Q: What does DFT (r2SCAN) give for an O atom (bonded to 1 In, 1 Ga and 2 Zn; 3.32 Å from the defect) at interstitial H (charge -1; as a hydroxyl; nearest metals Ga at 2.5 Å, Zn at 2.7 Å, In at 2.8 Å, Ga at 3.4 Å and Zn at 3.6 Å) in amorphous 1:1:4 indium-gallium-zinc oxide (remark: not checked against measurements; a learned potential made the glass; metals trap two of the electrons, and in HSE06 such forms are almost never as stable as charge +1; includes a lasting rearrangement of the glass; without the cell's charged background, about 0.2 eV higher per unit of positive charge; with the core hole its sign may differ)?
A: The initial-state O 1s core-level shift (CLS) from the mean O binding energy in the defect-free film is 0.91 eV and the initial-state O 1s core-level shift (CLS) from the same atom's binding energy in the pristine structure is 0.17 eV.

Q: What does transition-state theory on ωB97M-V//r²SCAN+rVV10 give for the reaction O-Hf(NEtMe)3* + H2O → O-Hf(NEtMe)2(OH)* + HNEtMe (co-reactant's ligand exchange; following O-H* + Hf(NEtMe)4 → O-Hf(NEtMe)3* + HNEtMe; the grafted Hf is bonded to one O and one OH of the surface) on amorphous Ta2O5 with a surface OH concentration of 4.7 per nm² (1.27 nm² cell) (remark: r2SCAN+rVV10 missed its lab check on barriers; a barrierless path may exist; a higher saddle may lie on the way; one patch of a glass that a learned potential made)?
A: The common logarithm of the rate constant in s⁻¹ for the adsorbed reactant to cross the barrier at 300 °C is 7.6 and the common logarithm of the rate constant in s⁻¹ for the adsorbed reactant to cross the barrier at 400 °C is 8.3.

Q: What does PBEsol on r²SCAN+rVV10 geometries give for an anatase cell of 8 TiO2 units with 1 Ga and 1 P occupying Ti positions (lowest arrangement found, stress-free, space group P1, the ideal anatase cell's axes a ≤ b) (remark: not checked against measurements)?
A: The avg. P Born effective charge (BEC, aa component) is 3.61 e, the average P Born charge Z* parallel to b is 3.91 e, the avg. P Born effective charge (BEC, cc component) is 4.83 e, the avg. O Born effective charge (BEC, aa component) is -2.91 e, the average O Born charge Z* parallel to b is -2.67 e and the avg. O Born effective charge (BEC, cc component) is -2.27 e.

Q: What does r²SCAN+rVV10 give for one Ag atom on free-standing graphene with a divacancy whose 4 rim atoms are alternately substituted by N and O (at the transition state for passing through)?
A: The E_def(sheet) is 1.42 eV.

Task: estimate the ωB97M-V//ωB97X-D3(BJ) result for gaseous HfCp2(OMe)2 (name: bis(cyclopentadienyl)dimethoxohafnium) (remark: not checked against measurements; more diffuse functions might bind the anion more; the ion is at best metastable).
Answer: electron affinity E(optimized neutral) − E(optimized anion) -0.43 eV and vertical detachment energy (VDE) of the anion 0.11 eV

Task: estimate the transition-state theory on optB88-vdW//r²SCAN+rVV10 result for the reaction [C5H4N]* + Mo(CO)6 → [C5H4N]Mo(CO)5* + CO at a full inhibitor layer of pyridine (bound by pyridine → C5H4N* + ½ H2; 4.7 per nm²), less one molecule per cell, on clean W(110) surface (1.48 nm² cell, gas at 10 Pa) (remark: not checked against measurements; from a constrained structure, not a true saddle; other bonds change too; the top may be a constrained point on the way into the layer; with estimated vibrations).
Answer: lg(k/s⁻¹) for the reaction starting from the adsorbed state, 250 °C -4.8

Q: What does B2GP-PLYP-D3(BJ)//ωB97X-D3(BJ) give for gaseous ZnMe(NiPr2) (name: (diisopropylamido)(methyl)zinc) (remark: not checked against measurements)?
A: The vertical IP is 7.28 eV and the adiabatic ionization energy is 7.04 eV.

Q: What does HSE06 on r²SCAN geometries give for an O atom (neighbours Ga at 1.84 Å (which has 4 O), In at 2.16 Å (3 O), In at 2.19 Å (6 O); 2.89 Å from the defect) at an O vacancy (charge +1; the missing O was bonded to 2 In and 1 Zn; nearest metals In at 2.1 Å, Zn at 2.5 Å, In at 2.5 Å, Ga at 3.1 Å and Ga at 3.6 Å) in amorphous InGaZnO4 of low density (4.75 g/cm³) (remark: not checked against measurements; a learned potential made the glass; this form is never the stable one in HSE06)?
A: The A_iso(¹⁷O) is -108 MHz, the ¹⁷O hyperfine principal value (smallest in magnitude) is -98.0 MHz, the ¹⁷O hyperfine tensor eigenvalue of second-largest magnitude is -98.0 MHz and the largest-magnitude principal component of the oxygen-17 hyperfine interaction is -129 MHz.

Q: What does optB88-vdW//rev-vdW-DF2 give for CH2CHCHCH2/Ru(10-15) (remark: the same calculation in rev-vdW-DF2 missed its lab check on binding energies)?
A: The harmonic-oscillator adsorption free energy at 10 Pa, 200 °C is -1.73 eV, the harmonic-oscillator adsorption free energy at 10 Pa, 300 °C is -1.45 eV and the harmonic-oscillator adsorption free energy at 10 Pa, 400 °C is -1.18 eV.

Task: estimate the ωB97M-V//r²SCAN+rVV10 result for the SiF4/α-Al2O3(0001) adsorption system, bare surface (coverage 0.73 per nm², intact) (remark: not checked against measurements; partly dissociated, with a bond stretched by over 18%; a bond of the surface opens).
Answer: Ead (negative values indicate attraction to the surface) -2.25 eV

Q: What does r²SCAN+rVV10 give for layer-doped Pca21 ZrO2 (La cation fraction 6.25%, adjacent cation planes parallel to the ab plane filled in succession, charge compensated by vacancies on 1.56% of the O sublattice) (stress-free, Zr30La2O63 cell, uniform polarization reversal through the tetragonal structure)?
A: The volume per cation at the transition state is 34.78 Å³ and the calculated VBM–CBM gap (at the transition state) is 4.0 eV.

Q: What does PBE0-D3(BJ)//ωB97X-D3(BJ) give for the gas-phase silylation Rh(acac)(cod) + Si2H6 → Rh(SiH3)(cod) + SiH3OC(CH3)(CHC(CH3)(O)) (acac: acetylacetonate, cod: 1,5-cyclooctadiene) (remark: not checked against measurements; a far lower saddle may exist)?
A: The H(TS) − ΣH(isolated starting reactants) at 298 K for step 2 of 2 on the singlet path is 41.4 kJ/mol.